Simulation summary

[PBEsol] InGa2Sb3 (Imm2): Debye temperature Θ_D from the average sound velocity = 229.9 K
[PBEsol] ordered Mg0.2Hg0.4Zn0.4S (R3m): Debye temperature Θ_D from the average sound velocity = 232.8 K
[PET-OMat-S (machine-learned potential)] ordered ScTe0.5Se0.5 (P-6m2): Debye temperature Θ_D from the average sound velocity = 295.7 K
[PBEsol] Y2PdAg (P4/mmm): Debye temperature Θ_D from the average sound velocity = 235.5 K